{"formula": "cubic molybdenum", "sg": "Im-3m", "case": "interstitial fluorine (F_i) diffusion", "xc": "PBEsol on rescaled r2SCAN geometries", "remark": "not checked against measurements", "migration barrier for diffusion in three dimensions (without zero-point energy) [eV]": 0.21, "migration barrier for diffusion in three dimensions (with zero-point energy from r2SCAN) [eV]": 0.19}
{"formula": "Ti2AlC", "sg": "P63/mmc", "case": "B migration by the interstitial mechanism", "xc": "PBEsol on rescaled r2SCAN geometries", "remark": "not checked against measurements", "migration barrier for diffusion in three dimensions (without zero-point energy) [eV]": 2.80, "migration barrier for diffusion in three dimensions (with zero-point energy from r2SCAN) [eV]": 2.85}
{"formula": "orthorhombic titanium disilicide", "sg": "Fddd", "case": "interstitial bromine (Br_i) diffusion, stable configuration: substitutional Br on the Si sublattice plus the ejected Si atom", "xc": "RPBE on rescaled r2SCAN geometries", "remark": "not checked against measurements; the small cell strains the saddle, raising its energy", "migration barrier for diffusion in three dimensions (without zero-point energy) [eV]": 2.12, "migration barrier for diffusion in three dimensions (with zero-point energy from r2SCAN) [eV]": 2.11}
{"formula": "cubic iridium", "sg": "Fm-3m", "case": "interstitial nitrogen (N_i) diffusion", "xc": "PBEsol on rescaled r2SCAN geometries", "remark": "the same calculation in r2SCAN missed its lab check on diffusivities", "migration barrier for diffusion in three dimensions (without zero-point energy) [eV]": 2.17, "migration barrier for diffusion in three dimensions (with zero-point energy from r2SCAN) [eV]": 2.13}
{"formula": "TiSi", "sg": "Pnma", "case": "O migration by the interstitial mechanism", "xc": "RPBE on rescaled r2SCAN geometries", "remark": "not checked against measurements", "migration barrier for diffusion in three dimensions (without zero-point energy) [eV]": 1.21, "migration barrier for diffusion in three dimensions (with zero-point energy from r2SCAN) [eV]": 1.19}
{"formula": "cubic AlIr", "sg": "Pm-3m", "case": "interstitial chlorine (Cl_i) diffusion", "xc": "r2SCAN+rVV10 on rescaled r2SCAN geometries", "remark": "not checked against measurements; the real crystal is probably full of vacancies, unlike this ideal one; the small cell strains the interstitial, raising its energy; the small cell strains the saddle, raising its energy", "migration barrier for diffusion in three dimensions (without zero-point energy) [eV]": 0.64, "migration barrier for diffusion in three dimensions (with zero-point energy from r2SCAN) [eV]": 0.62}
{"formula": "cubic metallic rhodium", "sg": "Fm-3m", "case": "interstitial iodine (I_i) diffusion, via a kick-out step in which I replaces a lattice Rh atom", "xc": "RPBE on rescaled r2SCAN geometries", "remark": "not checked against measurements; the small cell strains the interstitial, raising its energy; the small cell strains the saddle, raising its energy; the barrier differs much at the rougher settings that chose the path", "migration barrier for diffusion in three dimensions (without zero-point energy) [eV]": 0.79, "migration barrier for diffusion in three dimensions (with zero-point energy from r2SCAN) [eV]": 0.76}
{"formula": "cubic AlSc", "sg": "Pm-3m", "case": "interstitial oxygen (O_i) diffusion", "xc": "RPBE on rescaled r2SCAN geometries", "remark": "not checked against measurements", "migration barrier for diffusion in three dimensions (without zero-point energy) [eV]": 1.86, "migration barrier for diffusion in three dimensions (with zero-point energy from r2SCAN) [eV]": 1.85}